DFT results

1. Ba4Pb2Ti4SnNb4O24 [P-42m, No. 111]: Meep, on r2SCAN (remark: a lower bound) wire-grid polarizer extinction ratio at 248 nm 66.1 dB